- Sn2K2AsSb (P3m1), -1% uniaxial strain along [1-100]: HSE06 (remark: doubtful: the step to a band edge, which was taken from another method's bands, may not hold here) calculated smallest direct gap 0.572 eV
- Li8GeO6 (R-3), -0.8% biaxial strain in the (0001) plane: PBE hole mass (harmonic mean over directions) 2.319 m_e